tetragonal Co<sub>2</sub>SrGe<sub>2</sub> (space group I4/mmm, #139); BEEF-vdW; cell volume per atom 18 Å3/atom
cubic ZrScF<sub>6</sub> (space group Fm-3m, #225); DFT-HSE06; isotropic Poisson ratio (VRH) 0.364
beta-PbO<sub>2</sub> (space group P4<sub>2</sub>/mnm, #136), +2.4% biaxial strain in the (100) plane, other dimensions held; DFT (LDA); minimum optical phonon frequency ω<sub>min</sub> at the Γ point (imaginary modes negative) 67.98 cm-1
cubic Ni<sub>4</sub>CdSc (space group F-43m, #216), -1% uniaxial strain along [001]; DFT-r2SCAN (remark: without LO-TO splitting); ω<sub>max</sub>(Γ) 346 cm-1
In3NSb2 (space group I-4m2); DFT-HSE06; cell volume per atom 27 Å3/atom
Sn2TiSe4S2 (space group C2/m); rev-vdW-DF2; D(E) averaged from about 0.2 eV below to about 0.2 eV above E<sub>F</sub> 0.200 states/eV per atom
orthorhombic CdLa<sub>2</sub>Si<sub>2</sub> (space group Immm, #71); DFT-PBEsol; electron-phonon resistivity at 300 K 86 uOhm cm
orthorhombic Ru<sub>2</sub>CaP<sub>2</sub> (space group Fmmm, #69); PET-OMat-S (machine-learned potential); cell volume per atom 16 Å3/atom